## Tl2TiO3 [Pnma]
G0W0 with the Wannier-Mott model (from r2SCAN) results
remark: with the binding by the Wannier-Mott model
calculated optical band gap (G0W0-BSE): 3.09 eV
energy of the lowest-lying direct excitonic state at the G₀W₀+BSE level: 3.09 eV

## NdTh [R-3m]
r2SCAN+rVV10 results
volume: 32.9 Å^3/atom

## Ba2Mn(OH)6 [P2_1/c]
r2SCAN+U, with HSE06's ε∞ results
maximum zone-center phonon frequency with LO-TO splitting: 3724 cm^-1
birefringence Δn at zero frequency: 0.86

## trigonal chromium(III) sulfide
r²SCAN results
elastic shear modulus: 55 GPa
E-modulus: 132 GPa